Within HSE06 hybrid DFT, rhombohedral AlBiO$_3$ is found to have a volume of 11.1 Å³/atom. Cd$_2$HgO$_3$ (#44) was studied in SevenNet-0 (machine-learned potential), where its volume equals 17.5 Å³/atom. Mo3Si4Ge2 (C2) was studied in MACE-MPA-0 (machine-learned potential), where its volume equals 14.1 Å³/atom. Within r2SCAN meta-GGA, AlCu$_5$Ni$_6$ (#71) is found to have a volume of 11.0 Å³/atom. NbPd (#123) was studied in PET-MAD-S 1.6 (machine-learned potential), where its volume equals 16.1 Å³/atom. Within SevenNet-l3i5+D3(BJ) (machine-learned potential), Sc4Te5Se (C2) is found to have a volume of 28.2 Å³/atom. Ti5Pd6Al (Immm) was studied in r2SCAN meta-GGA, where its volume equals 15.2 Å³/atom. AcHO (#216) was studied in r2SCAN meta-GGA, where its volume equals 17.1 Å³/atom. Within r2SCAN meta-GGA, Nb$_2$Pt$_5$Rh$_5$ (#12) is found to have a volume of 14.9 Å³/atom. AlCu$_2$Ga$_5$La$_2$ (#38) was studied in r2SCAN+D3(BJ)-ATM+SOC, where its volume equals 18.9 Å³/atom. Within r2SCAN meta-GGA, InMnVF6 (P312) is found to have a volume of 16.6 Å³/atom. Within DFT (PBEsol), Mo$_2$NbNi$_2$Ti$_7$ (#107) is found to have a volume of 15.0 Å³/atom.